Computed values

tetragonal PtCoB2 (I-4m2) (at the lattice parameters of FeCoB2) was studied in DFT (r2SCAN), where its theoretical energy gap equals 0.00 eV. A15 Cr3Si was studied in MACE-MPA-0 (machine-learned potential) (remark: without LO-TO splitting), where its maximum zone-center phonon frequency (no LO-TO splitting) equals 351 1/cm. A sheet of CuO was studied in DFT-PBE, where its electron work function equals 4.79 eV. Within hybrid DFT (HSE06), Cs2SnI6 (Fm-3m) (-1% uniaxial strain along [001]) is found to have a theoretical direct gap E_g,dir of 0.964 eV. Within DFT-PBE, a 2D form of Ge2PBr is found to have a theoretical direct gap E_g,dir of 1.284 eV. cubic Re3MoO12 (Im-3m) was studied in MACE-MPA-0 (machine-learned potential), where its shear modulus (VRH average) equals 109.2 GPa, its modulus of elasticity (Hill average) equals 279.1 GPa, its polycrystalline Poisson's ratio ν (Hill average) equals 0.278, its longitudinal wave velocity of the polycrystalline aggregate equals 7.466 km/s, its speed of sound (shear waves, polycrystal) equals 4.141 km/s and its θ_D^el equals 572.5 K. W4Mo (C2/m) was studied in DFT-PBEsol, where its cell volume per atom equals 15.7 Å^3/atom. Within PET-OMAD-S+D3(BJ) (machine-learned potential), tetragonal InGaP2 (P-4m2) (at the lattice parameters of InGaAs2) is found to have a shear modulus (VRH average) of 33.68 GPa, a modulus of elasticity (Hill average) of 80.64 GPa, an elastic stiffness coefficient c11 of 96.10 GPa, an elastic stiffness coefficient c12 of 8.87 GPa, an elastic stiffness coefficient c13 of 27.51 GPa and an elastic stiffness coefficient c33 of 79.51 GPa. Within DFT-PBEsol, tetragonal Rb2Ca2AsSb (P4mm) ((001) plane strained biaxially by +1%) is found to have a lattice parameter along the a axis of 5.266 Å, a length of lattice vector c of 8.086 Å, a D_calc of 3.317 g/cm3, a mean distance to the closest neighbouring atom of 3.200 Å, a shortest Ca–neighbor distance in the first coordination shell of 2.968 Å and a longest Ca bond length in the first coordination shell of 3.123 Å. rhombohedral CdCl2 (R-3m) was studied in DFT (LDA), where its lowest q = 0 optical phonon frequency ν_opt (minus sign if imaginary) equals 136.7 1/cm. Within DFT-PBEsol, TaNbSb2O10 (Pm) is found to have an electron band mass of 0.53 m0. Cs6OCl4 (R-3c) (+2% biaxial strain in the (0001) plane) was studied in DFT-PBE, where its out-of-plane strain normal to (0001) equals -1.042 %. Within PBE0@PBE, ZrGeSi2O8 (P3) (at 2 GPa) is found to have a theoretical energy gap of 7.33 eV. monoclinic YSc2GaN4 (C2/m) was studied in DFT-PBEsol, where its theoretical energy gap equals 0.40 eV. Within PET-OMat-S (machine-learned potential), tetragonal IrRu2 (I4/mcm) is found to have a cell volume per atom of 15.2 Å^3/atom. orthorhombic BaRbFe4As4 (Cmmm) was studied in SevenNet-l3i5 (machine-learned potential), where its lowest q = 0 optical phonon frequency ν_opt (minus sign if imaginary) equals 72.74 1/cm. orthorhombic AgAl7 (Pmmm) was studied in MACE-MPA-0 (machine-learned potential) (remark: without LO-TO splitting), where its maximum zone-center phonon frequency (no LO-TO splitting) equals 257 1/cm. Within PET-MAD-S 1.6 (machine-learned potential), rhombohedral GeSb2S4 (R-3m) (remark: doubtful: it includes the strain energy of another functional's geometry) is found to have a total energy with respect to the R3m structure of 148.7 meV/atom. Within DFT-PBEsol, L12-ordered Au3Cu ((001) plane strained biaxially by +1.5%) is found to have a D(E) averaged from about 0.2 eV below to about 0.2 eV above E_F of 0.262 states/eV per atom and a Fermi-surface average of v_F of 8.990 10⁵ m/s. monoclinic In2GaSb3 (Pm) was studied in DFT-PBE, where its theoretical energy gap equals 0.00 eV. A sheet of InGaTe2 was studied in DFT (LDA) (remark: doubtful), where its harmonic average of the effective mass of holes over crystal directions equals 0.234 m0. Within DFT-PBEsol, trigonal MnPdAsCl (P3m1) (at 4 gigapascals) is found to have a Fermi-surface average of v_F of 2.861 10⁵ m/s and a largest local magnetic moment (spin contribution) of 2.942 μ_B. Within vdW-DF-C09, Hf2ZrSSe5 (P3m1) (-0.8% biaxial strain in the (0001) plane) is found to have a cell volume per atom of 23.9 Å^3/atom. Within DFT-PBEsol, hexagonal Sc3NSe3 (P-62m) ([11-20] axis strained uniaxially by +3%) is found to have an average transverse strain of -0.689 %.